crystal  space group  system  method  remark  result  observed
InGaAlAs3  P3m1  -  r²SCAN  -  cell length a 4.113 Å; unit-cell edge length c 10.09 Å  -
Al₅GaTi₆  C2/m, No. 12  -  r²SCAN  -  density of states within about 0.4 eV of the Fermi energy 0.761 states/eV per atom  -
NbTaSe₈  P422, No. 89  -  r²SCAN  doubtful: it includes the strain energy of another functional's geometry  ΔE_f -0.6 eV/atom  -
SrHf5  P2/m  (110) surface, 8.3 Å film  r²SCAN  -  average nearest-neighbor distance 2.966 Å; vertical distance between the film's topmost and bottommost nuclei 7.702 Å; minimum atomic pair distance r_min 2.881 Å  -
Si₂GeSn  R3m, No. 160  (112̄0) face, 6.1 Å slab, dangling bonds saturated with H  PBEsol  -  distance between the slab's top and bottom atomic planes, not counting H 4.210 Å; minimum interatomic distance excluding H atoms 2.342 Å  -
Ta₂Se₃S  P3m1, No. 156  -  r²SCAN  doubtful: it includes the strain energy of another functional's geometry  ΔE_f -1.0 eV/atom  -
galena (PbS)  -  -  LDA  doubtful: the gap is so narrow that the bands may be crossed or inverted  calculated energy band gap 0.1 eV  band gap = 0.41 eV (bulk)
Sr₃P₄  P1, No. 1  neutral P vacancy (VP) (7-fold site), P-rich limit, 28-atom supercell  MACE-MPA-0 (machine-learned potential)  -  defect formation enthalpy ΔH_f 1.3 eV  -